DFT results

* InGaZnO₄ (amorphous, quench rate = 270 K/ps), O atom (bonded to 4 In; 3.25 Å from the defect) at an O vacancy holding two H (charge +2; as one H on metal and a hydroxyl; the missing O was bonded to 2 In and 2 Zn; nearest metals Zn at 1.7 Å, Zn at 1.9 Å, In at 2.9 Å, In at 3.4 Å and Ga at 3.5 Å): HSE06 on r2SCAN geometries (remark: such values missed their lab check; a learned potential made the glass; includes a lasting rearrangement of the glass) ¹⁷O quadrupolar coupling constant C_Q -3.93 MHz